DFT results

DFT (r2SCAN) gives AgPd4Sr in F-43m a formation enthalpy of -0.34 eV/atom.

DFT (r2SCAN) predicts that ordered BaIn0.75Al0.25 in Pmm2 has a number of 5p electrons per barium atom in filled states of 6.0, a Ba 5p-band center vs. EF (occupied states) of -14.20 eV, a number of 5s electrons per indium atom in filled states of 1.5, an In 5s-band center vs. EF (occupied states) of -5.09 eV, a number of 5p electrons per indium atom in filled states of 2.8 and an In 5p-band center vs. EF (occupied states) of -1.28 eV.

DFT (r2SCAN) gives Pt3Rh2Sc4 in C2/m a nearest-neighbour Sc–Pt distance of 2.66 Å and a nearest-neighbour Sc–Rh distance of 2.69 Å.

r2SCAN+rVV10 predicts that C4H6CdClN3O3S in P-1 has an in-plane electron effective mass of 2.9 mₑ, a conduction-band density-of-states effective mass of 4.1 mₑ, an effective density of states in the conduction band at 300 K of 2.1e+20 cm^-3, a splitting between the lowest and second-lowest conduction bands of 0.02 eV, a mh* of 3.6 mₑ and an intralayer hole effective mass of 2.7 mₑ.

DFT (r2SCAN) predicts that La2Au4GeBi in P-3m1 has an interband imaginary permittivity ε″ at 3 eV of 13 and an interband imaginary permittivity ε″ at 5 eV of 6.7.

r2SCAN+U predicts that O6PaV3 in R3 has an average electron effective mass of 3.20 mₑ.

GW (G₀W₀@r2SCAN) predicts that glaserite-type Cs3Mo2NaO8 has a computed band gap of 7.54 eV.

DFT (r2SCAN) predicts that Cu2FePd2 in C2/m has an elastic tensor component C11 of 241 GPa, an elastic tensor component C12 of 170 GPa, an elastic tensor component C13 of 117 GPa, an elastic tensor component C22 of 214 GPa, an elastic tensor component C23 of 142 GPa and an elastic tensor component C33 of 249 GPa.

DFT (r2SCAN) predicts that Ag2LaPd in Cmcm has a Pd quadrupolar coupling magnitude of 216 MHz, a position of the highest-frequency peak in the palladium NQR spectrum of 63.3 MHz, an EFG tensor eigenvalue Vzz for Ag of -1.35 ×10²¹ V/m² and a quadrupole asymmetry parameter for silver of 0.03.

r2SCAN+rVV10 gives C10H10N4OS in P-1 an average atomic basin volume of carbon from Bader analysis of 9.6 Å3, an average atomic basin volume of hydrogen from Bader analysis of 5.6 Å3, an average atomic basin volume of oxygen from Bader analysis of 16.6 Å3, an average atomic basin volume of nitrogen from Bader analysis of 12.8 Å3 and an average atomic basin volume of sulfur from Bader analysis of 30.5 Å3.

r2SCAN+U predicts that Cu2HK3O14P4 in P-1 has a H quadrupolar coupling magnitude of 0.032 MHz and a position of the highest-frequency peak in the hydrogen NQR spectrum of 0.026 MHz.

r2SCAN+rVV10 predicts that BiBr6NaSr in P-31c has a Sr quadrupolar coupling magnitude of 12.4 MHz, a position of the highest-frequency peak in the strontium NQR spectrum of 2.07 MHz, an EFG tensor eigenvalue Vzz for Bi of 1.38 ×10²¹ V/m², a quadrupole asymmetry parameter for bismuth of 0.00, a Bi quadrupolar coupling magnitude of 14.0 MHz and a position of the highest-frequency peak in the bismuth NQR spectrum of 2.34 MHz.

DFT (r2SCAN) gives As4Pd4Ti3 in I-42m a bulk-to-shear modulus ratio of 3.90, a longitudinal sound velocity vL of 4.91 km s⁻¹, a transverse elastic wave velocity vt of 2.15 km s⁻¹, an average acoustic velocity of 2.43 km s⁻¹, a Debye temp. of 273 K and a minimum phonon thermal conductivity of 0.73 W/mK.

DFT (r2SCAN) predicts that Al2ScTi2 in P4/mbm has an average atomic basin volume of scandium from Bader analysis of 13.6 Å3, an average atomic basin volume of titanium from Bader analysis of 15.3 Å3 and an average atomic basin volume of aluminum from Bader analysis of 23.6 Å3.

r2SCAN+rVV10 shifted to the HSE06 gap predicts that AlBr8Nb in Cmcm has a refractive index in the long-wavelength limit of 2.11, an electronic contribution to the dielectric constant of 4.46, a real refractive index (589 nm) of 2.31, a Δn (long-wavelength limit) of 0.142, a birefringence Δn at 589 nm of 0.236 and a photon energy at which the direct absorption coefficient reaches 1 μm⁻¹ of 2.64 eV.

hybrid DFT (HSE06) predicts that AlCuSSe in I212121 has a computed band gap of 2.63 eV.